crystal	symmetry	case	theory	remark	result
Cd on B's site in free-standing monolayer h-BN	-	-	rev-vdW-DF2	the electrons may not be bound; such values missed their lab check	(1-/2-) level relative to the valence band maximum 5.77 eV; vacuum-aligned ε(-1/-2) -0.21 eV
dinickel silicide (Ni<sub>2</sub>Si)	Pnma	Ge<sub>Ni</sub>, the 4c Ni site whose nearest neighbor is Si at 2.29 Å	RPBE	not checked against measurements	relative formation energy of Ge (most stable site = 0) under extreme Ni-rich conditions, at which a native defect forms at no energy cost 3.22 eV; relative formation energy of Ge (most stable site = 0) under extreme Si-rich conditions, at which a native defect forms at no energy cost 0.16 eV; relative formation energy of Ge (most stable site = 0) at chemical potentials midway between the two limits 1.69 eV
N on Se's site beside a vacancy of Se in the same plane in free-standing monolayer 2H-WSe2	-	-	HSE06 hybrid DFT	such values missed their lab check	(1+/0) level relative to the valence band maximum -0.17 eV; donor ionization energy (1+/0) 2.25 eV; vacuum-aligned ε(+1/0) -5.65 eV; acceptor ionization energy (0/1-) 0.74 eV; (0/1-) level's depth below the conduction band minimum 1.34 eV; vacuum-aligned ε(0/-1) -4.74 eV
gas-phase reaction Mg(NHMe)2 → MgH(NHMe) + HN=CH2	-	-	ωB97M-V//PBE0-D3(BJ)	not checked against measurements	reaction enthalpy ΔH<sub>r</sub> at T = 298 K 144.4 kJ/mol; G(products) − G(reactants) at 298 K and 1 bar 100 kJ/mol; G(products) − G(reactants) at 500 K and 1 bar 67 kJ/mol; G(products) − G(reactants) at 700 K and 1 bar 35 kJ/mol
the reaction PO* → O* + P* on Ru(0001)	-	-	harmonic transition-state theory on rev-vdW-DF2	this method missed its lab check on barriers	decadic logarithm of the forward rate coefficient in s⁻¹ at 200 °C 4.8; decadic logarithm of the forward rate coefficient in s⁻¹ at 300 °C 6.2; decadic logarithm of the forward rate coefficient in s⁻¹ at 400 °C 7.1; log10 of the backward rate constant in site⁻¹ s⁻¹ at 300 °C and unit coverages -0.4
amorphous In-Ga-Zn-O (In:Ga:Zn = 2:2:1)	-	O atom (bonded to 2 Ga and 1 Zn; 3.61 Å from the defect) at interstitial H (charge -1; as H on metal; nearest metals Zn at 1.6 Å, In at 2.3 Å, In at 2.6 Å, Ga at 3.4 Å and In at 3.6 Å)	r2SCAN meta-GGA	not checked against measurements; a learned potential made the glass; usually not the lowest form at this charge; without the cell's charged background, about 0.2 eV higher per unit of positive charge; with the core hole its sign may differ	initial-state O 1s core-level shift (CLS) from the mean O binding energy in the defect-free film -0.06 eV; initial-state ΔBE(O 1s) vs. the same atom without the defect 0.08 eV
gaseous MnO	-	name: manganese monoxide	ωB97X-D3(BJ)	-	r(Mn-O) 1.617 Å
α-quartz silica	-	nearest-neighbor Ga<sub>Si</sub>–H<sub>i</sub> pair, charge -1, spin 1/2, about C1 symmetry, nucleus: O with 1 Si at 1.59 Å, 1 H at 1.66 Å and 1 Ga at 1.93 Å, 1.93 Å from the atom with the most spin	HSE06 hybrid DFT	this charge is never the stable one	¹⁷O A-tensor eigenvalue of smallest magnitude -62.0 MHz; ¹⁷O HFC principal value A<sub>ii</sub> (second largest in magnitude) -62.7 MHz; largest-magnitude principal value of the ¹⁷O hyperfine tensor -100 MHz; core correction A<sub>1c</sub> to the ¹⁷O Fermi-contact hyperfine coupling 9.06 MHz